Crystal & Space group & Theory & Result \\
\hline
ZrNbMn & #107 & DFT (r2SCAN) & CIELAB lightness L* 81; color coordinate a* 3; b* value 4; C* 5 \\
Na$_{3}$DyBi$_{2}$S$_{6}$ & #12 & DFT (r2SCAN) & m$_{h}$ at 2° to [100] 0.37 m₀; hole effective mass along the b axis 0.81 m₀; m$_{h}$ at 2° to the (001) plane normal 2.1 m₀ \\
Y$_{2}$Ni$_{4}$AgGe$_{3}$ & #115 & DFT (r2SCAN) & Y 4d PDOS per atom integrated over occupied states 2.1; occupied Y 4d band center relative to the Fermi level -2.67 eV; Ni 3d PDOS per atom integrated over occupied states 8.9; occupied Ni 3d band center relative to the Fermi level -1.93 eV; Ag 4d PDOS per atom integrated over occupied states 9.7; occupied Ag 4d band center relative to the Fermi level -5.52 eV \\
RbPbBi & #44 & r2SCAN+rVV10 & unscreened Drude plasma energy 3.97 eV; lowest bare plasma energy over all polarisations 0.43 eV; lowest-energy plasmon 10.67 eV; localized surface plasmon resonance quality factor −ε$_{1}$/ε$_{2}$ at 633 nm 1.1; solar energy absorption of an opaque layer 32 %; fraction of daylight transmitted by a 10-nm-thick film 34 % \\
Ba$_{2}$GeTe$_{2}$Se$_{2}$ & #11 & GW (G₀W₀@r2SCAN) & calculated energy gap 2.08 eV \\
C$_{9}$H$_{12}$N$_{4}$S$_{2}$ & #43 & r2SCAN+rVV10 & average net Bader charge per C atom 0.46 e; average net Bader charge per H atom 0.10 e; average net Bader charge per N atom -1.30 e; average net Bader charge per S atom -0.07 e \\
Sc$_{6}$Ge$_{2}$AsS$_{3}$ & #12 & DFT (r2SCAN) & As 4s PDOS per atom integrated over occupied states 1.6; occupied As 4s band center relative to the Fermi level -11.41 eV; As 4p PDOS per atom integrated over occupied states 4.1; occupied As 4p band center relative to the Fermi level -3.19 eV; S 3p PDOS per atom integrated over occupied states 4.8; occupied S 3p band center relative to the Fermi level -5.00 eV \\
C22H26O6S & Amm2 & r2SCAN+rVV10 & S 3p PDOS per atom integrated over occupied states 1.7; barycentre of the filled part of the S 3p band referenced to the valence band edge E$_{v}$ -6.79 eV \\